Calculations on LaAg2 (P6/mmm) with PW91 yield a density of states N(E) averaged over approximately E_F ± 0.2 eV of 0.875 states/eV per atom.

With GGA-PBEsol, we obtain for Ge₂Si (Fm3̄m, #225) a density of states N(E) averaged over approximately E_F ± 0.2 eV of 0.499 states/eV per atom and a Fermi velocity averaged over the Fermi surface of 11.79 10⁵ m/s.

Calculations on Pt₂Si₃C₃Sn₂ (P3m1, #156) (under biaxial strain of +1.2% in the (112̄0) plane) with rVV10 yield a density of states N(E) averaged over approximately E_F ± 0.2 eV of 0.300 states/eV per atom, an E_strain of 3.526 meV atom⁻¹ and an average in-plane stress (tensile positive) of 2.975 GPa.

With DFT-LDA, we obtain for tungsten mononitride (P6₃/mmc, #194) (under biaxial strain of -4.5% in the (0001) plane) a density of states N(E) averaged over approximately E_F ± 0.2 eV of 0.371 states/eV per atom.

With SCAN, we obtain for γ-titanium aluminide a density of states N(E) averaged over approximately E_F ± 0.2 eV of 0.755 states/eV per atom and a Fermi velocity averaged over the Fermi surface of 4.196 10⁵ m/s.

Calculations on CoPtO₂ delafossite (+1% strain applied along the [0001] axis) with GGA-PBE (remark: doubtful) yield a density of states N(E) averaged over approximately E_F ± 0.2 eV of 0.182 states/eV per atom.

With GGA-PBEsol, we obtain for BiSbSe₃ (Immm, #71) a density of states N(E) averaged over approximately E_F ± 0.2 eV of 0.512 states/eV per atom.

Calculations on platinum dialuminide (Fm3̄m, #225) (cell parameters taken from PtIn₂) with rSCAN yield a density of states N(E) averaged over approximately E_F ± 0.2 eV of 0.436 states/eV per atom and a Fermi velocity averaged over the Fermi surface of 9.735 10⁵ m/s.

With GGA-PBEsol, we obtain for Zn₂CuMgO₄ (P3m1, #156) (cell parameters taken from MgCdZn₂O₄) a density of states N(E) averaged over approximately E_F ± 0.2 eV of 0.445 states/eV per atom, a spin polarization near E_F of -49.27 % and a largest single-site spin moment (m_max) of 0.357 μB.

Calculations on CuPtAsS₂ (Cmc2₁, #36) with optB86b-vdW (remark: doubtful) yield a density of states N(E) averaged over approximately E_F ± 0.2 eV of 0.101 states/eV per atom.

Calculations on MoTa₃O₆ (R3, #146) (-0.5% strain applied along the [0001] axis) with GGA-PBE yield a density of states N(E) averaged over approximately E_F ± 0.2 eV of 0.537 states/eV per atom.

With r2SCAN meta-GGA, we obtain for SbIn₂Bi₃ (P6̄m2, #187) (remark: doubtful: the k-mesh, or the interpolation on it, may be too coarse) a density of states N(E) averaged over approximately E_F ± 0.2 eV of 0.561 states/eV per atom.

Calculations on TiCoNiSi6 (I4mm) with DFT-LDA (remark: doubtful: the k-mesh, or the interpolation on it, may be too coarse) yield a density of states N(E) averaged over approximately E_F ± 0.2 eV of 0.356 states/eV per atom.

Calculations on Pd₃Na (I4/mmm, #139) (under biaxial strain of +1% in the (001) plane) with GGA-PBE yield a density of states N(E) averaged over approximately E_F ± 0.2 eV of 1.191 states/eV per atom and a Fermi velocity averaged over the Fermi surface of 2.028 10⁵ m/s.

With r2SCAN meta-GGA, we obtain for Ti₂SiGe₃ (C2, #5) (+1% strain applied along the [001] axis) a density of states N(E) averaged over approximately E_F ± 0.2 eV of 0.342 states/eV per atom, an E_strain of 1.190 meV atom⁻¹ and a stress along the uniaxial loading direction (positive for tension) of 2.615 GPa.

Calculations on TiTaNbN3 (P3m1) (at 20 GPa) with GGA-PBE yield a density of states N(E) averaged over approximately E_F ± 0.2 eV of 0.386 states/eV per atom.